Calculations on Pt5ZnSi (P4/mmm) with PET-OMat-S (machine-learned potential) yield an elastic constant C44 of 70.19 GPa, a Poisson's ratio (Hill average) of 0.350, a longitudinal speed of sound in a polycrystal of 4.178 km/s, a transverse speed of sound in a polycrystal of 2.008 km/s and an elastic Debye temperature of 269.5 K.

Calculations on Sr4GeTeSe4 (I4/m) with PET-OMat-S (machine-learned potential) yield an elastic constant C44 of 19.00 GPa, a Poisson's ratio (Hill average) of 0.245, a longitudinal speed of sound in a polycrystal of 3.993 km/s, a transverse speed of sound in a polycrystal of 2.320 km/s and an elastic Debye temperature of 244.0 K.

Calculations on LaTiP2 (R-3m) with PET-MAD-S 1.6 (machine-learned potential) yield an elastic constant C44 of 83.66 GPa, a Poisson's ratio (Hill average) of 0.213, a longitudinal speed of sound in a polycrystal of 5.938 km/s, a transverse speed of sound in a polycrystal of 3.587 km/s and an elastic Debye temperature of 429.9 K.

With MACE-MPA-0 (machine-learned potential), we obtain for BaPbO2 (P4/mmm) (on the lattice of BaCaO2) an elastic constant C44 of 35.16 GPa, a Poisson's ratio (Hill average) of 0.337, a longitudinal speed of sound in a polycrystal of 4.450 km/s, a transverse speed of sound in a polycrystal of 2.209 km/s and an elastic Debye temperature of 279.3 K.

With EAM (force field), we obtain for Pt5Ni3 (R-3m) an elastic constant C44 of 57.72 GPa, a Poisson's ratio (Hill average) of 0.374, a longitudinal speed of sound in a polycrystal of 4.216 km/s, a transverse speed of sound in a polycrystal of 1.893 km/s and an elastic Debye temperature of 268.3 K.

Calculations on TlUF6 (R-3) with LDA+U (remark: doubtful) yield an elastic constant C44 of 4.78 GPa, a Poisson's ratio (Hill average) of 0.326, a longitudinal speed of sound in a polycrystal of 2.380 km/s, a transverse speed of sound in a polycrystal of 1.208 km/s and an elastic Debye temperature of 161.8 K.

Calculations on Ca3Zn2Ga (P-3m1) with MACE-MPA-0 (machine-learned potential) yield an elastic constant C44 of 21.47 GPa, a Poisson's ratio (Hill average) of 0.193, a longitudinal speed of sound in a polycrystal of 4.182 km/s, a transverse speed of sound in a polycrystal of 2.580 km/s and an elastic Debye temperature of 290.1 K.

Calculations on Hf2CoCu3Al2 (P3m1) with MACE-MPA-0 (machine-learned potential) yield an elastic constant C44 of 65.16 GPa, a Poisson's ratio (Hill average) of 0.289, a longitudinal speed of sound in a polycrystal of 5.057 km/s, a transverse speed of sound in a polycrystal of 2.754 km/s and an elastic Debye temperature of 370.3 K.

With PET-OMat-S (machine-learned potential), we obtain for HfCo2Al5 (I4/mmm) an elastic constant C44 of 95.35 GPa, a Poisson's ratio (Hill average) of 0.202, a longitudinal speed of sound in a polycrystal of 6.364 km/s, a transverse speed of sound in a polycrystal of 3.889 km/s and an elastic Debye temperature of 525.3 K.

With PET-OMAD-S (machine-learned potential), we obtain for GeSi11 (P31m) an elastic constant C44 of 40.23 GPa, a Poisson's ratio (Hill average) of 0.256, a Vickers hardness (empirical estimate) of 7.351 GPa, a longitudinal speed of sound in a polycrystal of 7.537 km/s, a transverse speed of sound in a polycrystal of 4.317 km/s and an elastic Debye temperature of 524.2 K.

Calculations on Zr2V2C3N (R-3m) with PET-MAD-S 1.6 (machine-learned potential) yield an elastic constant C44 of 189.1 GPa, a Poisson's ratio (Hill average) of 0.206, a longitudinal speed of sound in a polycrystal of 8.542 km/s, a transverse speed of sound in a polycrystal of 5.199 km/s and an elastic Debye temperature of 773.7 K.

Calculations on Fr2TiH6 (P-3m1) (on the lattice of Fr2HfH6) with PET-MAD-S 1.6+D3(BJ) (machine-learned potential) yield an elastic constant C44 of 6.76 GPa, a Poisson's ratio (Hill average) of 0.147, a longitudinal speed of sound in a polycrystal of 1.801 km/s, a transverse speed of sound in a polycrystal of 1.159 km/s and an elastic Debye temperature of 137.1 K.

Calculations on LuRu (Pm-3m) with DFT-PBEsol yield an elastic constant C44 of 51.39 GPa, a Poisson's ratio (Hill average) of 0.319, a longitudinal speed of sound in a polycrystal of 4.106 km/s, a transverse speed of sound in a polycrystal of 2.118 km/s and an elastic Debye temperature of 270.4 K.

Calculations on KLiTlBi (R3m) with DFT-PBEsol yield an elastic constant C44 of 7.79 GPa, a Poisson's ratio (Hill average) of 0.288, a longitudinal speed of sound in a polycrystal of 2.183 km/s, a transverse speed of sound in a polycrystal of 1.191 km/s and an elastic Debye temperature of 123.9 K.

With SevenNet-0 (machine-learned potential), we obtain for Zr4PtIn3 (P4/mmm) an elastic constant C44 of 40.81 GPa, a Poisson's ratio (Hill average) of 0.397, a longitudinal speed of sound in a polycrystal of 3.876 km/s, a transverse speed of sound in a polycrystal of 1.605 km/s and an elastic Debye temperature of 194.7 K.

With MACE-MPA-0 (machine-learned potential), we obtain for Mg4PdPt2 (R-3m) an elastic constant C44 of 35.26 GPa, a Poisson's ratio (Hill average) of 0.301, a longitudinal speed of sound in a polycrystal of 4.063 km/s, a transverse speed of sound in a polycrystal of 2.167 km/s and an elastic Debye temperature of 275.4 K.